compound, symmetry, system, theory, remark, result
cesium lead oxide Cs2PbO3, "Cmcm, no. 63", +2% isotropic strain within the (001) plane, HSE06@PBE, -, calculated smallest valence-to-conduction band gap at the same k-point 2.844 eV
ordered Sn0.5Ge0.5, "P63mc, no. 186", -, PBE, -, mean atomic volume 29.8 Å³/atom
GaLiCs2H4F2, "C2/m, no. 12", -, PBE+D4, doubtful, hole eff. mass (directional harmonic avg.) 0.966 m_0
calcium tin bismuth nitride Ca6SnBiN2, "Fm-3m, no. 225", -, r2SCAN, -, E_form -1.08 eV atom⁻¹
tetragonal BaFe2As2, I4/mmm, -0.5% biaxial strain in the (001) plane, PET-MAD-S 1.6 (machine-learned potential), -, total energy per atom referenced to zero strain 0.429 meV/atom; half-trace of the in-plane stress tensor (compression negative) -0.674 GPa
Bi5SbSeTe8, -, 2D sheet, MS2, -, effective mass of electrons 0.10 m_0
Pd-Na compound Pd2Na, "P63/mmc, no. 194", -2.4% isotropic strain within the (0001) plane, PET-MAD-S 1.6 (machine-learned potential), -, total energy per atom referenced to zero strain 12.10 meV/atom; half-trace of the in-plane stress tensor (compression negative) -4.825 GPa
Cd2OTe, "P3m1, no. 156", at a pressure of 1 GPa, MS2, -, density of electronic states g(E) within roughly 0.2 eV on either side of the Fermi level 0.245 states/eV per atom